Q: What does vdW-DF-cx give for Cs2AgYCl6 (Fm-3m) (window: 100 400)?
A: The position of the strongest Raman peak between 100 and 400 cm⁻¹ is 295 1/cm and the frequency of the highest optical mode at q = 0 neglecting LO–TO splitting is 295 1/cm.

Q: What does DFT (PBEsol) give for Cs2ThCl6 (Fm-3m) (window: 100 400)?
A: The position of the strongest Raman peak between 100 and 400 cm⁻¹ is 110 1/cm, the absolute Raman efficiency of the dominant line in the 100–400 cm⁻¹ window is 342.4 10⁻⁹ per cm and steradian, the combined scattering efficiency of all Raman peaks from 100 to 400 cm⁻¹ (longitudinal optical phonons omitted) is 464.7 10⁻⁹ per cm and steradian, the area of the dominant Raman band in the 100–400 cm⁻¹ window normalised to the whole-spectrum area is 74 % and the frequency of the highest optical mode at q = 0 neglecting LO–TO splitting is 301 1/cm.